Simulation summary

| compound | case | method | remark | O 1s XPS binding energy shift (initial-state approximation) referenced to the mean of all O sites in the defect-free film [eV] | O 1s binding energy shift without final-state effects, relative to the same atom in the absence of the defect [eV] |
|---|---|---|---|---|---|
| amorphous In-Zn mixed oxide with a molar In-to-Zn ratio of 2:1 | O atom (bonded to 3 In; 2.58 Å from the defect) at an O vacancy holding two H (charge 0; as two H on metals; the missing O was bonded to 4 In; nearest metals In at 1.9 Å, In at 2.1 Å, In at 2.4 Å, In at 2.6 Å and In at 3.4 Å) | r2SCAN | not checked against measurements; a learned potential made the glass; with the core hole its sign may differ | -0.47 | 0.16 |
| InGaZnO4 in the amorphous phase | O atom (bonded to 2 In and 1 Ga; 3.67 Å from the defect) at interstitial H (charge -1; as a hydroxyl; nearest metals Ga at 2.6 Å, Ga at 2.7 Å, In at 2.9 Å, Ga at 3.0 Å and Ga at 3.4 Å) | r2SCAN | not checked against measurements; a learned potential made the glass; metals trap two of the electrons, and in HSE06 such forms are almost never as stable as charge +1; includes a lasting rearrangement of the glass; without the cell's charged background, about 0.2 eV higher per unit of positive charge; with the core hole its sign may differ | -0.36 | 0.03 |
| amorphous 1:3:6 indium-gallium-zinc oxide | O atom (bonded to 2 In and 2 Zn; 3.59 Å from the defect) at interstitial H (charge -1; as H on metal; nearest metals Zn at 1.6 Å, In at 2.2 Å, Zn at 2.6 Å, Ga at 2.7 Å and Ga at 3.1 Å) | r2SCAN | not checked against measurements; a learned potential made the glass; usually not the lowest form at this charge; includes a lasting rearrangement of the glass; without the cell's charged background, about 0.2 eV higher per unit of positive charge; with the core hole its sign may differ | -0.18 | -0.10 |
| amorphous In-Ga-Zn oxide (In:Ga:Zn = 1:4:1) | O atom (bonded to 2 Ga and 1 Zn; 3.05 Å from the defect) at interstitial H (charge -1; as a hydroxyl; nearest metals Zn at 2.3 Å, Ga at 2.3 Å, In at 2.5 Å, Ga at 2.8 Å and Ga at 3.0 Å) | r2SCAN | not checked against measurements; a learned potential made the glass; metals trap two of the electrons, and in HSE06 such forms are almost never as stable as charge +1; without the cell's charged background, about 0.2 eV higher per unit of positive charge; with the core hole its sign may differ | 0.01 | 0.17 |